Simulation summary

Ti2CSb(11-20) slab (R-3m), d_slab = 4.8 Å | r2SCAN+rVV10 | workfunction: 4.23 eV
LaAuS2 (C2/m), (010) surface, 4.6 Å film | r2SCAN+D3(BJ) | surface energy σ: 0.59 J m⁻²